Nickel-site iron (FeNi) in fluorite-type NiSi$_{2}$ (1 in every 16 substituted) was studied in r²SCAN (remark: doubtful), where its density of states within about 0.4 eV of the Fermi level equals 0.253 states/eV per atom.

Within LDA, Al$_{3}$CuPt (P3m1) is found to have a density of states within about 0.4 eV of the Fermi level of 0.212 states/eV per atom.

hexagonal FeTe (P63/mmc) was studied in PBEsol, where its density of states within about 0.4 eV of the Fermi level equals 0.938 states/eV per atom and its spin polarisation near the Fermi level equals -29.43 %.

Within LDA, chlorine-site sulfur (SCl) (site 6 of 6) in Cl$_{3}$P$_{3}$Sb$_{4}$ (Pm) (dopant: S, 16.7%) is found to have a density of states within about 0.4 eV of the Fermi level of 0.187 states/eV per atom.

Ge$_{9}$Pb (Cm) was studied in PBEsol, where its density of states within about 0.4 eV of the Fermi level equals 0.105 states/eV per atom.

Within PBE+rVV10L, Ca$_{2}$Ni$_{5}$Zn$_{5}$ (P-3m1) is found to have a density of states within about 0.4 eV of the Fermi level of 0.606 states/eV per atom.

Within revTPSS, rock salt CZr is found to have a density of states within about 0.4 eV of the Fermi level of 0.158 states/eV per atom.

Within RPBE, S substituting for Sn in SiSn (Pmma) (1 in 16) is found to have a density of states within about 0.4 eV of the Fermi level of 0.140 states/eV per atom.

Within LDA, GaMn$_{3}$N (Pm-3m) is found to have a density of states within about 0.4 eV of the Fermi level of 0.848 states/eV per atom, a spin polarisation near the Fermi level of -10.61 % and a largest spin moment on one atom of 0.771 μB. As measured, GaMn3N (cubic, Pm-3m) has an ordered moment of 2.34 μB (for Mn, 4.2 K).

Within PBEsol, Sb substituting for Ge (next to 3 Co and 6 Ti) in Ti3Co3Ge2Si (P3) (1 in 6) is found to have a density of states within about 0.4 eV of the Fermi level of 0.768 states/eV per atom.

Within r²SCAN, a neutral copper-site vacancy (VCu) (12-fold site) in Cd$_{5}$Cu$_{2}$ (P6$_{3}$/mmc) (periodic cell with 28 atoms) is found to have a density of states within about 0.4 eV of the Fermi level of 0.265 states/eV per atom.

Within vdW-DF, S$_{3}$SeVW (P3m1) is found to have a density of states within about 0.4 eV of the Fermi level of 0.296 states/eV per atom, a spin polarisation near the Fermi level of -29.31 % and a largest spin moment on one atom of 0.843 μB.